First-principles data

rev-vdW-DF2 predicts that the elementary step CH₃CH₂I* → CH₃CHI* + H* on F-covered Mo(110) with 10.7 preadsorbed F atoms per nm² (supercell area of 1.12 nm²) (remark: this method missed its lab check on clean surfaces' barriers; the layer has a lower arrangement that the search missed; the layer rearranges into a higher form than its reference, and a lower one may exist; the clean surface's value is doubtful) has a transition-state energy relative to that on the clean surface, both referenced to the gas phase of 1.27 eV.

rev-vdW-DF2 gives the reaction Si2H6* → SiH3SiH2* + H* on Si-terminated PtSi(011) (axes b < a < c) precovered with 15.8 Si per nm² (1.58 nm² cell) (remark: this method missed its lab check on clean surfaces' barriers; the search may have missed a lower arrangement of the layer; the clean surface was searched harder than the layer) a transition-state energy relative to that on the clean surface, both referenced to the gas phase of 0.34 eV.

r²SCAN+rVV10//rev-vdW-DF2 predicts that the reaction Ti(CH3CH(CH3)O)4* → Ti(CH3CH(CH3)O)3(CH3C(CH3)O)* + H* on Si-terminated C54-TiSi2(111) precovered with 2.8 CH3CH(CH3)O per nm² (1.82 nm² cell) (remark: the same calculation in rev-vdW-DF2 missed its lab check on clean surfaces' barriers; the surface itself rearranges; the search may have missed a lower arrangement of the layer; it binds differently on the clean surface) has a transition-state energy relative to that on the clean surface, both referenced to the gas phase of 1.61 eV.

rev-vdW-DF2 gives the reaction SiH3CH3* → CH3* + SiH3* on Si-terminated MnP-type RhSi(011) (axes b < a < c) precovered with 8.8 CH3 per nm² (1.58 nm² cell) (remark: this method missed its lab check on clean surfaces' barriers; the layer has a lower arrangement that the search missed; counts from the reactant's rearranged layer; the top may be too high, as its layer is in a higher form than the reactant's; the search may have missed a lower arrangement of the layer; only an estimate, as no saddle converged; it binds differently on the clean surface) a transition-state energy relative to that on the clean surface, both referenced to the gas phase of 1.73 eV.

RPBE//rev-vdW-DF2 predicts that the surface reaction Si₃H₈_ad → SiH₃SiHSiH₃_ad + H_ad on Si-terminated TaSi₂(101̄2) in the presence of 15.7 coadsorbed F per nm² (supercell area of 1.53 nm²) (remark: the layer has a lower arrangement that the search missed; the surface itself rearranges; counts from the reactant's rearranged layer; the top may be too high, as its layer is in a higher form than the reactant's; the search may have missed a lower arrangement of the layer; may include a further rebuilding of the surface; it binds differently on the clean surface) has a transition-state energy relative to that on the clean surface, both referenced to the gas phase of 2.48 eV.

optB88-vdW//rev-vdW-DF2 gives the reaction Rh(hfac)(CO)2* → Rh(CO)2* + hfac* on Rh(111) precovered with 11.4 Al per nm² (1.57 nm² cell, hfac: hexafluoroacetylacetonate) (remark: the same calculation in rev-vdW-DF2 missed its lab check on clean surfaces' barriers; the layer has a lower arrangement that the search missed; the surface itself rearranges; the search may have missed a lower arrangement of the layer; it binds differently on the clean surface) a transition-state energy relative to that on the clean surface, both referenced to the gas phase of -2.52 eV.

rev-vdW-DF2 predicts that the reaction SiO* → O* + Si* on Si-terminated Mo3Si(110) precovered with 11.8 O per nm² (supercell area of 1.35 nm²) (remark: this method missed its lab check on clean surfaces' barriers; the layer has a lower arrangement that the search missed; the barrier may be too high, as the path starts above the reactants' lowest state; the saddle has no imaginary mode on a rigid slab; the surface itself rearranges; the layer rearranges into a higher form than its reference, and a lower one may exist) has a transition-state energy relative to that on the clean surface, both referenced to the gas phase of 1.06 eV.

optB88-vdW//rev-vdW-DF2 predicts that the surface reaction Ta(CH₃)₃Cl₂_ad → Ta(CH₃)₃Cl_ad + Cl_ad on Al-terminated Al₃Ta(110) in the presence of 17.2 coadsorbed H per nm² (supercell area of 1.4 nm²) (remark: the same calculation in rev-vdW-DF2 missed its lab check on clean surfaces' barriers; the barrier may be too high, as the path starts above the reactants' lowest state; the surface itself rearranges; the layer rearranges into a higher form than its reference, and a lower one may exist; the search may have missed a lower arrangement of the layer; may include a further rebuilding of the surface; it binds differently on the clean surface) has a transition-state energy relative to that on the clean surface, both referenced to the gas phase of 0.46 eV.

r²SCAN+rVV10//rev-vdW-DF2 gives Ir(CH₂CHCH₂)₃* → Ir(CH₂CHCH₂)₂* + CH₂CHCH₂* on NH-precovered Ir(111) (3.7 NH/nm²) (supercell area of 1.61 nm²) (remark: the same calculation in rev-vdW-DF2 missed its lab check on clean surfaces' barriers; counts from the reactant's rearranged layer; the top may be too high, as its layer is in a higher form than the reactant's; the search may have missed a lower arrangement of the layer; DFT didn't follow the whole path; the saddle is mainly another motion than the bond's breaking; it binds differently on the clean surface; the clean surface's value is doubtful) a transition-state energy relative to that on the clean surface, both referenced to the gas phase of 1.51 eV.

optB88-vdW//rev-vdW-DF2 gives the decomposition of CH₃CH₂OH* to CH₃CHOH* + H* over Ru(0001) in the presence of coadsorbed cyclopentadienyl (Cp) at 1.9 nm⁻² (supercell area of 1.59 nm²) (remark: the same calculation in rev-vdW-DF2 missed its lab check on clean surfaces' barriers; the clean surface's cell may differ in width) a transition-state energy relative to that on the clean surface, both referenced to the gas phase of 0.21 eV.

RPBE//rev-vdW-DF2 predicts that the reaction SiH2I2* → SiH2I* + I* on Si-terminated NbSi2(10-12) precovered with 7.8 CH3O per nm² (1.53 nm² cell) (remark: the saddle has no imaginary mode on a rigid slab; the surface itself rearranges; the layer rearranges into a higher form than its reference, and a lower one may exist; it binds differently on the clean surface) has a transition-state energy relative to that on the clean surface, both referenced to the gas phase of 5.42 eV.

rev-vdW-DF2 gives the reaction Si2H6* → 2 SiH3* on Co/Si-terminated CoSi(100) precovered with 1.3 iPr-amd per nm² (1.56 nm² cell, iPr-amd: N,N'-diisopropylacetamidinate) (remark: this method missed its lab check on clean surfaces' barriers; the barrier may be too high, as the path starts above the reactants' lowest state; the clean surface's cell may differ in width) a transition-state energy relative to that on the clean surface, both referenced to the gas phase of 0.68 eV.